Task: estimate the r2SCAN result for MgAg₁₄Ga in #38.
Answer: V/N 17.3 Å3/atom

Q: What does r²SCAN+rVV10 give for the 99Ru Mössbauer spectrum of RbRu(NH3)6(ClO4)2Cl2 in R-3?
A: The Ru isomer shift δ (vs. Ru metal) is -0.39 mm/s, the nuclear quadrupole coupling constant of ruthenium is 1.78 mm/s, the EFG V_zz (Ru) is 22.9 ×10²¹ V/m² and the asymmetry parameter η of the Ru EFG tensor is 0.00.